Computed values

- SrCaTiO4 in Cmcm, orthorhombic: r²SCAN VRH shear modulus G 80.61 GPa, aggregate Young's modulus Y (VRH) 204.4 GPa, polycrystalline Poisson's ratio ν (Hill average) 0.268, longitudinal sound velocity vl (polycrystalline) 7.648 km/s, polycrystalline shear wave velocity 4.306 km/s
- Ta2Sn2S7Se in P3m1, trigonal: mBEEF calculated energy gap 0.00 eV
- Pt3Ni5 in R3m, rhombohedral, spin-unpolarized: r²SCAN density of states within about 0.4 eV of the Fermi energy 1.945 states/eV per atom, energy with respect to the ferromagnetically initialized state 158.8 meV per Ni atom
- La2Co2Si in R-3m, rhombohedral: LDA volume 22.0 Å³/atom
- K2PbCd2Te4 in C2/m, +2% uniaxial strain along [100], other dimensions held: r²SCAN calculated minimum direct band gap 1.535 eV
- BeZnSeTe in Pmm2, -2% biaxial strain in the (010) plane: MACE-MPA-0 (machine-learned potential) strain energy Es 7.192 meV/atom, mean in-plane stress σ∥ (positive = tensile) -2.488 GPa
- Ag2TeCl6 in R-3: LC-ωPBE calculated energy gap 8.07 eV
- In4Al3Sb2As5 in R3m, -0.8% biaxial strain in the (10-10) plane: GGA-PBEsol volume 27.4 Å³/atom
- Mn2IrIn in F-43m, cubic, fixed Mn2CoIn cell: PBEsol+DMFT largest long-lived d-shell local moment in the paramagnetic state 3.217 μB, largest instantaneous d-electron local moment 3.449 μB
- Al2PAs in P-4m2: PBE0@PBE calculated energy gap 2.77 eV
- TaAs in I4_1md, tetragonal, under uniaxial strain of -2% in the [100] direction: HSE06 calculated energy gap 0.00 eV
- KIBr2 in R-3m, rhombohedral: SCAN (remark: doubtful: it includes the strain energy of another functional's geometry) E_form -1.18 eV/atom
- Hf8V in I4/mmm, tetragonal: r2SCAN-L density of states within about 0.2 eV of the Fermi energy 1.558 states/eV per atom
- Sc2Zn3Si in Fmmm, orthorhombic: SCAN+rVV10 (remark: doubtful: it includes the strain energy of another functional's geometry) E_form -0.54 eV/atom
- Zr3ZnIn2 in P4/mmm, tetragonal: GGA-PBEsol calculated energy gap 0.00 eV
- Ag2IrCl6 in R-3, rhombohedral: rVV10 density of states within about 0.2 eV of the Fermi energy 0.961 states/eV per atom, VRH shear modulus G 10.15 GPa, aggregate Young's modulus Y (VRH) 27.02 GPa, C11 52.88 GPa, C12 31.32 GPa, C13 14.86 GPa
- Sr2CaBr6 in C2/m, +1.5% uniaxial strain along [001]: PBEsol+D3(BJ) strain energy Es 0.668 meV/atom, σ_uniaxial (tensile > 0) 0.493 GPa
- PtCoCu6 in P4/mmm, tetragonal: LDA net magnetic moment μ 0.17 μB per atom
- ScNbMn4 in P4/mmm, tetragonal: GGA-PBEsol density of states within about 0.2 eV of the Fermi energy 1.106 states/eV per atom
- Ca2Ir2Al7Cd in P2/m, on the lattice of Ba2Ir2Al7Cd: r²SCAN nearest-neighbor distance averaged over all atoms 2.685 Å, Ca-site bond length averaged over the 13 nearest neighbours 3.553 Å
- Cd2MgWO6 in P2_1/c, monoclinic: AK13 calculated energy gap 3.10 eV
- CdMnTe2 in Cm, monoclinic: GGA-PBEsol volume 31.4 Å³/atom
- Pd7Ag in Fm-3m, cubic: r²SCAN volume 15.2 Å³/atom
- Cd5Hg2S7 in R3m, rhombohedral, fixed Cd5Hg2Se7 cell: GGA-PBEsol (remark: doubtful: the gap is so narrow that the bands may be crossed or inverted) calculated minimum direct band gap 0.143 eV